Computed values

Q: What does HSE06 ΔSCF on r²SCAN+rVV10 geometries give for a surface Hf atom (bonded to 6 O, and to F of the adsorbate; 1.5 Å below the adsorbate-free surface's top heavy atom) beside reacted SiMe3F (split into C3H9Si (on O) and F (on Hf)) on hydroxylated (-111) face of monoclinic-phase HfO2 bearing 2.3 terminal and 2.3 bridging OH groups per square nanometer (coverage 0.76 × 10¹⁴ cm⁻²) (remark: its lab check passed, but had no case like this; its calibration, in a metal, may not carry over; other products may be lower; less sure for a transition metal in a compound)?
A: The Hf 4f7/2 core-level binding energy (CLBE, from the surface's pre-adsorption vacuum level, aligned to one measured peak) is 21.44 eV.

Q: What does r²SCAN ΔSCF on HSE06 geometries give for an O atom (bonded to 4 Hf at 2.09 to 2.26 Å; 2.5 Å from the defect's centre; 3.9 Å into the amorphous HfO2 from the interface) at an O vacancy (charge 0; 5.3 Å into the amorphous HfO2 from the interface) in a stack of HfO2 film on the Si(001) substrate (remark: atoms' shifts narrowly missed their lab check; one small model of the interface)?
A: The O 1s core-electron binding energy shift (ΔCEBE), zeroed at the interior average of the amorphous HfO2 film without the defect is -0.19 eV.

Task: estimate the B3LYP-D4/C-PCM result for the intermediate in the aqueous oxidation of the Si-Si bond of SiH(OH)-Si on an edge of a ten-atom cage cut from silicon and capped with H, as on a (100) face (a cluster model of silicon) by peracetic acid with HF (3 further explicit waters, etchant at 1 mol/L, its parts already together, multistep oxidation; at this point: adduct).
Answer: Si(central)–Si(leaving) bond length 2.381 Å

Task: estimate the PBEsol on r²SCAN+rVV10 geometries result for a free-standing (001) slab of monoclinic (P21/c) ZrO2 with 6 cation layers (2x1 cell, bare film, La-doped at 2 Zr sites with 1 O vacancy, cell area 54 Å², dopants in the 2nd cation layer) (remark: not checked against measurements; includes a lasting rearrangement of the host).
Answer: solution energy E_sol of La from hexagonal La2O3, with release of monoclinic ZrO2 -0.262 eV per La and doping-induced shift of the dopant-side vacuum level relative to the far-side vacuum level -0.46 eV

Q: What does optB88-vdW//rev-vdW-DF2 give for the dissociation of adsorbed CH2CHCCH into adsorbed CHCHCCH and H on Mo/Si-terminated tetragonal MoSi2(110) (remark: not checked against measurements)?
A: The reaction energy for separately adsorbed reactants and products is 0.17 eV.

Q: What does HSE give for the oxygen-vacancy–hydrogen complex near the interface of Al2O3-capped GaN(0001) (GaN(000-1)/a-Al2O3, N face, interface 2, distance 1.1 Å into a-Al2O3) (remark: one site in one model; one charge is only metastable; the passivant doesn't stay bonded at the defect; includes a wider rearrangement of the stack; its depth differs with its charge; this method missed its lab check)?
A: The thermodynamic charge transition level ε(+1/0) referenced to the GaN valence band maximum is 3.68 eV and the thermodynamic charge transition level ε(+1/-1) referenced to the GaN valence band maximum is 3.41 eV.

Q: What does harmonic transition-state theory on RPBE//rev-vdW-DF2 give for the reaction TiBr4* → TiBr3* + Br* on Al-terminated γ-TiAl(110) precovered with 8.8 CH3 per nm² (1.37 nm² of surface per periodic cell) (remark: the surface itself rearranges; counts from the reactant's rearranged layer; the top may be too high, as its layer is in a higher form than the reactant's; the search may have missed a lower arrangement of the layer; may include a further rebuilding of the surface; the layer is metastable; only an estimate, as no saddle converged; may be too fast, as any rise to the separated fragments isn't counted)?
A: The log10 of the reactive uptake coefficient at 300 °C, excluding site blocking by the layer is -18.4.

Task: estimate the r²SCAN+rVV10 result for Zr(NMe2)4 adsorbed on fluorinated rutile SnO2(110), with 4.7 terminal F and 4.7 bridging F per nm² (not dissociated, surface concentration 0.78E14 cm-2) (remark: not checked against measurements; a lower structure may have been missed; depends on the slab's thickness; at best metastable, as a reacted form is lower in r2SCAN+rVV10).
Answer: adsorption energy, defined as E(adsorbate/surface) − E(surface) − E(free adsorbate) -2.83 eV

Task: estimate the dielectric-dependent r²SCAN hybrid on r²SCAN geometries result for interstitial Zr at the perfect 60° dislocation in Si (Fd-3m) (Burgers vector 1/2⟨110⟩, line along ⟨110⟩, glide plane (111), core structure: glide set, with a 5/7 ring and its core atoms paired along the line, one defect per 15.4 Å of line) (remark: the same calculation in r2SCAN missed its lab check).
Answer: dislocation binding energy of the defect with charge +1, positive if attractive 1.51 eV

Task: estimate the PBEsol ΔSCF on r²SCAN geometries result for Na on Sn's site next to interstitial H in α-SnO (P4/nmm) (charge 0, atom: Na with 4 O at 2.23 to 2.44 Å and 1 H at 2.34 Å, part of the defect) (remark: such values missed their lab check, which had only other elements).
Answer: Na 1s core-level shift with respect to Na_Sn in the -1 charge state 0.29 eV

Task: estimate the HISS + one-dimensional multiphonon theory with HSE06 coupling result for the complex formed by an Al atom occupying a Ga lattice site and a Li atom occupying a Zn lattice site in InGaZnO4 (P2/m, No. 10) (ordered cation arrangement, net magnetization 1 μB (q = 0), 0 μB (q = -1)) (remark: the pair isn't bound at some charges; such values missed their lab check badly, and real capture can be far faster).
Answer: electron capture cross-section σ_n at 300 K via direct multiphonon emission, defect charge q = 0 before capture 2.2e-21 cm²

Q: What does HSE06 on r²SCAN geometries give for an In atom (neighbours O at 2.10, 2.12, 2.22, 2.29 and 2.33 Å; H at 1.90 Å; nearest metal In at 3.25 Å; 1.9 Å from the defect) at interstitial H (charge -1; as H on metal; nearest metals In at 1.9 Å, In at 2.0 Å, Zn at 2.7 Å, Ga at 2.9 Å and In at 3.4 Å) in amorphous In-Ga-Zn oxide (In:Ga:Zn = 3:1:1) (remark: such values missed their lab check, which had only other elements; a learned potential made the glass; usually not the lowest form at this charge)?
A: The QCC C_Q for In-115 is 303 MHz and the EFG tensor asymmetry is 0.66.